At the r2SCAN on HSE06 geometries level, Ti on Hf's site next to interstitial O in monoclinic HfO2 (P21/c) (charge +1, spin 1/2, about C1 symmetry, nucleus: Hf with 8 O at 2.08 to 2.35 Å, 2.17 Å from the atom with the most spin) (remark: the isotropic part lacks core polarization) shows an isotropic ¹⁷⁷Hf hyperfine coupling a of -15.4 MHz and an axial ¹⁷⁷Hf hyperfine coupling b (A∥ = a + 2b) of -0.40 MHz.

According to ωB97M-V/SMD//B3LYP-D4, the third transition state in the aqueous cleavage of the Si-N bond of Si(CH₃)(NH₂)₂-NHSiH₃ (a cluster model of SiCN) by water (helped by NH₃) (3 further explicit waters, etchant at 1 mol/L, associative path; at this point: H transfer) has a Si-N Wiberg bond order (bond to the leaving group) of 0.51, an intrinsic atomic orbital charge on the central Si of 1.67 e and an intrinsic atomic orbital charge on the leaving N of -1.02 e.

At the PBEsol on HSE06 geometries level, W on Hf's site next to interstitial H in HfZrO4 (Pc) (polar orthorhombic phase, Hf and Zr in alternate (001) planes, charge -1, spin 1, about C1 symmetry, nucleus: O with 1 Hf at 2.03 Å and 2 Zr at 2.03 to 2.13 Å, 2.93 Å from the atom with the most spin) shows an isotropic ¹⁷O hyperfine coupling a of -6.15 MHz, an axial ¹⁷O hyperfine coupling b (A∥ = a + 2b) of -0.70 MHz, a quadrupole coupling eQVzz/h of ¹⁷O of 0.86 MHz and a net spin on the atom (in its Voronoi cell) of 0.017 electrons.

According to HSE06 hybrid DFT, a substitutional Al impurity at the Ge site adjacent to a substitutional Al impurity at the Ge site in alpha-quartz germanium(IV) oxide (charge -1, spin 1/2, about C1 symmetry, nucleus: Ge with 4 O at 1.70 to 1.75 Å, 3.66 Å from the atom with the most spin) has a quadrupole coupling eQVzz/h of ⁷³Ge of 25.9 MHz, a field-gradient asymmetry η of 0.22 and a net spin on the atom (in its Voronoi cell) of -0.001 electrons.

At the RPBE//rev-vdW-DF2 level, Rh(acac)3 on Rh(211) with 11.2 preadsorbed B atoms per nm² (1.78 nm² cell, acac: acetylacetonate) (remark: the same calculation in rev-vdW-DF2 missed its lab check on clean surfaces; the surface itself rearranges) shows an adsorption energy (negative if bound) of 0.70 eV.

At the RPBE//r2SCAN+rVV10 level, the reaction HF(g) → F(surface) + 1/2 H2(g) on F-covered W(100) at a coverage of 10.0 F atoms/nm², starting from the clean surface (surface unit cell of 0.80 nm²) (remark: r2SCAN+rVV10 missed its lab check; r2SCAN+rVV10's magnetism here may be an artefact) shows a mean reaction energy (from zero up to this coverage) of -1.57 eV.

According to LAK on r2SCAN geometries, an O atom (bonded to 3 Ga; 2.88 Å from the defect) (the lower in coupling of 2 such) at an O vacancy holding two H (charge 0; as two H on metals; the missing O was bonded to 3 Ga; nearest metals Ga at 1.9 Å, Ga at 1.9 Å, Ga at 2.1 Å, Ga at 3.1 Å and Ga at 3.6 Å) in a-In-Ga-O (cation ratio In:Ga = 1:5) (remark: such values missed their lab check; a learned potential made the glass) has a quadrupole coupling C_Q of ¹⁷O of 4.83 MHz.

According to r2SCAN+rVV10, the reaction Si-O + HBr → Si-Br + H-O of one molecule with one Si-O bond in amorphous SiOCN network in which 11% of the atoms are hydrogen (simulation cell Si₄₀O₄₀N₁₈C₁₀H₁₄) (attack on Si bonded to 2 O and 2 C, cleaving one typical 1.64 Å bond to O that bridges 2 Si at 120°) (remark: the glass is a bond-switching model; rough, as the saddle's unstable mode wasn't resolved; a higher saddle may lie on the way) has a zero-point correction to the transition-state energy (relative to the free gas and the empty glass) of 0.14 eV.

At the RPBE//r2SCAN+rVV10 level, F-covered Pd(111) at a coverage of 7.6 F atoms/nm², starting from the clean surface (surface unit cell of 0.79 nm²) (remark: a rebuilt layer, which a real surface needn't reach; its electronic state is in doubt; r2SCAN+rVV10 missed its lab check on level shifts; r2SCAN+rVV10's magnetism here may be an artefact) shows a work function of 6.30 eV and a change in work function from the unmodified surface of 1.27 eV.

According to HSE06-D3(BJ)//r2SCAN+rVV10, the reaction Hf(acnac)3* + F* → Hf vacancy + HfF(acnac)3(g) (acnac = 4-iminopent-2-en-2-olate) at a top Hf atom (originally bonded to 6 F) on HfF₄ (100) surface (surface unit cell of 1.52 nm²) (remark: not checked against measurements; a state may be metastable) has a desorption energy of the etch product of 3.01 eV.

According to binary-encounter-Bethe (BEB) theory on G0W0 levels//ωB97X-D3(BJ), gaseous RuS2 (name: ruthenium disulfide) (remark: not checked against measurements; a ground state's spin is unsure) has a peak total electron-impact ionization cross section of 13.8 Å² and an electron energy at the peak of the ionization cross section of 64 eV.

According to HSE06-D3(BJ)//r2SCAN+rVV10, the etch step (*Si)GeBr3 + H(g) → *Si• + GeHBr3(g) (H• breaking the last Ge-Si back bond, from the Ge side) on Si(111) with every top Si atom bearing a single H (surface unit cell of 1.15 nm²) (remark: this method missed its lab check on barriers; semilocal DFT tends to lower or remove radicals' barriers) has an activation barrier (from the adsorbed state) of 0.31 eV and a transition-state energy (relative to the separated reactants) of 0.29 eV.